DFT results

r2SCAN+rVV10 gives Ir₃Pt₃TlNa₂B₇N₇Te₁₂ (P3) an E_exf per unit area of 25.1 meV/Å².
HSE gives Ti₂LaCsO₆ (P4/mmm) a calculated E_gap of 3.88 eV.
r2SCANh predicts that Ti₈ZrSi₁₅O₄₈ (P1) has a calculated E_gap of 4.79 eV.
r²SCAN predicts that ordered K₀.₅Na₀.₅Ba₂IrO₆ (P1̄) (remark: the crystal is unstable) has a reaction energy for O₂ evolution of -1.12 eV per molecule.
r²SCAN gives alpha-Zn2V2O7 (C2/c) a calculated E_gap of 2.80 eV.
HSE gives Mg₉W₁₂O₂H₂S₂₄I₄Cl₁₂ (P3) a calculated E_gap of 2.22 eV.
r²SCAN gives TaGaAgLaO₆ (P2₁) a cell volume per atom of 12.0 Å^3/atom.
r²SCAN gives Ru₅Hf₄Si (R3̄m) an E_form of -0.82 eV atom⁻¹.